crystal	symmetry	system	method	remark	highest phonon wavenumber at q = 0 (without LO–TO splitting) [cm-1]
ordered Sc0.25Ga0.5Al0.25N	I-4	-	PET-MAD-S 1.6+D3(BJ) (machine-learned potential)	without LO-TO splitting	692
Al1 As4 Ga5 P2	R3	+3.6% uniaxial strain along [1-100]	GFN1-xTB (tight binding)	without LO-TO splitting	358
Na2KPS4	I-42m	on the lattice of Na2TlPS4	PBEsol	without LO-TO splitting	532
CuNiGe3O8	Cm	-1.5% biaxial strain in the (100) plane	PBEsol	without LO-TO splitting	720